Computed values

B2S2Te (I4_1md), uniaxial strain ∥ [110]: -2.4% by PBE → average strain perpendicular to the loading direction 0.507 %
TaW3S4Se4 (P3m1), -0.5% uniaxial strain along [1-100] by PBE+D3(BJ) → average strain perpendicular to the loading direction 0.087 %
ordered Ga0.5Al1.5O3 (R3), uniaxial strain ∥ [11-20]: -2% by PBEsol → average strain perpendicular to the loading direction 0.548 %
Sr5Bi3 (P6_3/mcm), uniaxial strain ∥ [1-100]: +0.75% by PBEsol → average strain perpendicular to the loading direction -0.178 %
LaAgOS (lanthanum silver oxysulfide) (P3m1), uniaxial strain ∥ [1-100]: +1.2% by PBEsol → average strain perpendicular to the loading direction -0.535 %
ordered Ba0.5Sr0.5TiO3 (P4/mmm), uniaxial strain ∥ [001]: -1.5% by PBEsol → average strain perpendicular to the loading direction 0.380 %
ordered In0.5Al0.5N (P3m1), uniaxial strain ∥ [0001]: +1.5% by PBE → average strain perpendicular to the loading direction -0.367 %
WMo2S6 (P3m1), uniaxial strain ∥ [11-20]: -1% by PBE+D3(BJ) → average strain perpendicular to the loading direction 0.213 %
CuSnF6 (R-3), uniaxial strain ∥ [0001]: -1% by PBEsol → average strain perpendicular to the loading direction 0.617 %
Th2Sn3Bi3 (R-3m), uniaxial strain ∥ [0001]: -1.5% by r2SCAN → average strain perpendicular to the loading direction 0.489 %
Pb3LaTa3O12 (R3m), uniaxial strain ∥ [0001]: -1% by PBEsol → average strain perpendicular to the loading direction 0.267 %
Be12Pt (I4/mmm), uniaxial strain ∥ [001]: +0.75% by PBE → average strain perpendicular to the loading direction -0.069 %
InGa3S4 (P3m1), +1.5% uniaxial strain along [1-100] by PBE+D3(BJ) → average strain perpendicular to the loading direction -0.373 %
HfZrTiGeO8 (I-4), uniaxial strain ∥ [001]: +1.5% by PBEsol → average strain perpendicular to the loading direction -0.321 %
V2AlC MAX phase (P63/mmc), +3% uniaxial strain along [0001] by r2SCAN → average strain perpendicular to the loading direction -0.653 %
Na2HfMoO6 (R3), uniaxial strain ∥ [1-100]: +0.5% by PBEsol → average strain perpendicular to the loading direction -0.129 %
ZnSiN2 (P3m1), +2% uniaxial strain along [0001] by PBE → average strain perpendicular to the loading direction -0.339 %
Al2CS (R3m), uniaxial strain ∥ [1-100]: -1% by PBE → average strain perpendicular to the loading direction 0.228 %
MoGeSi (I4mm), uniaxial strain ∥ [001]: +0.75% by PBEsol → average strain perpendicular to the loading direction -0.142 %
RuRhAl2 (P4/mmm), -2% uniaxial strain along [110] by PBE → average strain perpendicular to the loading direction 0.544 %
A-type lutetium oxide (P-3m1), uniaxial strain ∥ [0001]: +0.8% by PBE → average strain perpendicular to the loading direction -0.194 %
PdNi3 (P4/mmm), -1.2% uniaxial strain along [110] by PBE → average strain perpendicular to the loading direction 0.462 %
WMoS4 (P-6m2), -2% uniaxial strain along [1-100] by PBE+D3(BJ) → average strain perpendicular to the loading direction 0.361 %
ordered W0.5Mo0.5S1.5Se0.5 (P3m1), uniaxial strain ∥ [0001]: -3.6% by PBE+D3(BJ) → average strain perpendicular to the loading direction 0.206 %
K2W3O9 (P-3m1), uniaxial strain ∥ [11-20]: -0.5% by PBEsol → average strain perpendicular to the loading direction 0.137 %
HfZrCN (P3m1), -1.2% uniaxial strain along [1-100] by r2SCAN → average strain perpendicular to the loading direction 0.261 %
GeSi3C3Sn (R3m), uniaxial strain ∥ [1-100]: +1% by PBEsol → average strain perpendicular to the loading direction -0.193 %
TiVFe2 (P4/mmm), uniaxial strain ∥ [001]: +1.2% by PBEsol → average strain perpendicular to the loading direction -0.390 %
beta-NiZn (Pm-3m), uniaxial strain ∥ [001]: -2.4% by PBE (remark: doubtful) → average strain perpendicular to the loading direction 1.238 %
ordered W0.5Mo0.5O2 (P-6m2), uniaxial strain ∥ [1-100]: -1% by PBE+D3(BJ) → average strain perpendicular to the loading direction 0.225 %
CdHgSSe (R3m), -0.5% uniaxial strain along [0001] by PBEsol → average strain perpendicular to the loading direction 0.156 %
ordered WS0.25Se1.75 (P3m1), uniaxial strain ∥ [11-20]: -2% by PBE+D3(BJ) → average strain perpendicular to the loading direction 0.324 %